First-principles data

AK13 predicts that AsOF (P21) (-0.5% biaxial strain in the (010) plane) has a hole conductivity effective mass (directional harmonic mean) of 2.061 m0. PBEsol predicts that Ba3RhC3N3 (P63/m) (at 8 GPa) has a hole conductivity effective mass (directional harmonic mean) of 0.952 m0. r2SCAN+D3(BJ) gives orthorhombic CO (Pnma, #62) (P = 0.5 GPa) (remark: doubtful) a hole conductivity effective mass (directional harmonic mean) of 4.317 m0. LDA gives Ba2Pd2TeSeO12 (C2) a hole conductivity effective mass (directional harmonic mean) of 3.186 m0. LDA+U gives triclinic C8H24N6NiO4 (P-1, #2) (remark: doubtful) a hole conductivity effective mass (directional harmonic mean) of 3.017 m0. optB88-vdW gives β-cristobalite SiO2 (I-42d, #122) ((100) in-plane biaxial strain of -1.2%) a hole conductivity effective mass (directional harmonic mean) of 3.095 m0. SCAN predicts that rhombohedral KBe2BO3Br2 (R32, #155) has a hole conductivity effective mass (directional harmonic mean) of 1.562 m0. TPSS predicts that cubic NaSrPbNbO6 (F-43m, #216) (remark: doubtful) has a hole conductivity effective mass (directional harmonic mean) of 1.494 m0. rVV10 gives triclinic C5H4N2O3Te2 (P-1, #2) (remark: doubtful) a hole conductivity effective mass (directional harmonic mean) of 1.708 m0. MS1 predicts that monoclinic Zn2Al2N2SO (Pm, #6) has a hole conductivity effective mass (directional harmonic mean) of 0.582 m0. LDA gives CuGaSi2O6 (R3) (+2% biaxial strain in the (0001) plane) (remark: doubtful) a hole conductivity effective mass (directional harmonic mean) of 3.813 m0. HSE06 predicts that rhombohedral SrCaLa2CoTe2O12 (R3, #146) has a hole conductivity effective mass (directional harmonic mean) of 5.267 m0 and a max. atomic spin moment m_s of 2.705 μB. PBEsol+D3 gives triclinic C3H3N7S3 (P-1, #2) (P = 3 GPa) (remark: doubtful) a hole conductivity effective mass (directional harmonic mean) of 2.731 m0. rev-vdW-DF2 predicts that MoW3Te8 (Imm2) (+2% biaxial strain in the (010) plane) (remark: doubtful) has a hole conductivity effective mass (directional harmonic mean) of 1.194 m0. r²SCAN predicts that HMnOI (Pmc21) (-3% biaxial strain in the (010) plane, other dimensions held) has a hole conductivity effective mass (directional harmonic mean) of 0.499 m0, a max. atomic spin moment m_s of 4.503 μB and a direction-averaged in-plane stress σ_ip (positive for tension) of -3.372 GPa. r2SCAN+D3(BJ) gives InGa2Al3As6 (P3m1) (-0.8% uniaxial strain along [11-20]) a hole conductivity effective mass (directional harmonic mean) of 0.270 m0.